Computed values

| Formula | System | Functional | Remark | Result |
|---|---|---|---|---|
| WS2, 6 layers, stacked AbA BcB CaC BcB CaC AbA | stacking sequence read from the bottom up, capital letters denote anions | r2SCAN+rVV10 | not checked against measurements | VBM weight on layer 6 from the bottom 7 %; conduction band minimum at 0.53 of the way along Γ–K relative to the top vacuum level -4.158 eV; contribution of layer 1 from the bottom to the conduction band minimum 14 %; contribution of layer 2 from the bottom to the conduction band minimum 25 %; contribution of layer 3 from the bottom to the conduction band minimum 23 %; contribution of layer 4 from the bottom to the conduction band minimum 25 % |
| a 6-layer stack of MoS2 in AbA CaC AbA BcB CaC AbA stacking | sites lettered from the bottom, anions in capitals | rev-vdW-DF2 with spin-orbit coupling | not checked against measurements | VBM weight on layer 6 from the bottom 18 %; conduction band minimum at 0.56 of the way along Γ–K relative to the top vacuum level -4.798 eV; contribution of layer 1 from the bottom to the conduction band minimum 14 %; contribution of layer 2 from the bottom to the conduction band minimum 43 %; contribution of layer 3 from the bottom to the conduction band minimum 29 %; contribution of layer 4 from the bottom to the conduction band minimum 11 % |
| 6-layer stack of BN in Ab Bc Ab Ca Bc Ca stacking | stacking sequence read from the bottom up, capital letters denote anions | rev-vdW-DF2 with spin-orbit coupling | not checked against measurements | VBM weight on layer 6 from the bottom 5 %; E_C(M) − E_vac,top -1.925 eV; contribution of layer 1 from the bottom to the conduction band minimum 7 %; contribution of layer 2 from the bottom to the conduction band minimum 47 %; contribution of layer 3 from the bottom to the conduction band minimum 29 %; contribution of layer 4 from the bottom to the conduction band minimum 13 % |